First-principles data

compound  space group  functional  result
calcium manganese vanadium oxide Ca₂MnVO₇  Cm  r²SCAN+U and HSE06  44 component of the elastic stiffness tensor in Voigt notation 46.1 GPa; 55 component of the elastic stiffness tensor in Voigt notation 44.4 GPa; 66 component of the elastic stiffness tensor in Voigt notation 31.1 GPa; 15 component of the elastic stiffness tensor in Voigt notation -5.6 GPa; 25 component of the elastic stiffness tensor in Voigt notation 23.5 GPa; 35 component of the elastic stiffness tensor in Voigt notation 6.1 GPa
Ba3Mo2O8  C2  r²SCAN+U and HSE06  46 component of the elastic stiffness tensor in Voigt notation -11.7 GPa
Zn₃SeS₂  Cc  r²SCAN  11 component of the elastic stiffness tensor in Voigt notation 128 GPa; 12 component of the elastic stiffness tensor in Voigt notation 51.5 GPa; 13 component of the elastic stiffness tensor in Voigt notation 42.4 GPa; 22 component of the elastic stiffness tensor in Voigt notation 128 GPa; 23 component of the elastic stiffness tensor in Voigt notation 42.6 GPa; 33 component of the elastic stiffness tensor in Voigt notation 136 GPa
Hf2(PO4)2(SO4)  Cc  r²SCAN  46 component of the elastic stiffness tensor in Voigt notation -14.4 GPa
MgHgTe2  P-4m2  r²SCAN+rVV10 and r²SCAN  11 component of the elastic stiffness tensor in Voigt notation 63.2 GPa; 12 component of the elastic stiffness tensor in Voigt notation 25.0 GPa; 13 component of the elastic stiffness tensor in Voigt notation 35.3 GPa; 33 component of the elastic stiffness tensor in Voigt notation 48.6 GPa; 44 component of the elastic stiffness tensor in Voigt notation 18.4 GPa; 66 component of the elastic stiffness tensor in Voigt notation 7.8 GPa
cadmium zinc telluride Cd₂ZnTe₃  Cc  r²SCAN+rVV10 and r²SCAN  44 component of the elastic stiffness tensor in Voigt notation 14.7 GPa; 55 component of the elastic stiffness tensor in Voigt notation 14.3 GPa; 66 component of the elastic stiffness tensor in Voigt notation 18.8 GPa; 15 component of the elastic stiffness tensor in Voigt notation 6.5 GPa; 25 component of the elastic stiffness tensor in Voigt notation -6.0 GPa; 35 component of the elastic stiffness tensor in Voigt notation 0.2 GPa
wurtzite ZnTe  P6₃mc  r²SCAN+rVV10 and r²SCAN  11 component of the elastic stiffness tensor in Voigt notation 87.4 GPa; 12 component of the elastic stiffness tensor in Voigt notation 38.8 GPa; 13 component of the elastic stiffness tensor in Voigt notation 27.8 GPa; 33 component of the elastic stiffness tensor in Voigt notation 106 GPa; 44 component of the elastic stiffness tensor in Voigt notation 20.2 GPa
ordered Ba₀.₅Sr₀.₅MoO₄  I-4m2  r²SCAN  11 component of the elastic stiffness tensor in Voigt notation 112 GPa; 12 component of the elastic stiffness tensor in Voigt notation 20.7 GPa; 13 component of the elastic stiffness tensor in Voigt notation 35.9 GPa; 33 component of the elastic stiffness tensor in Voigt notation 144 GPa; 44 component of the elastic stiffness tensor in Voigt notation 17.7 GPa; 66 component of the elastic stiffness tensor in Voigt notation 2.2 GPa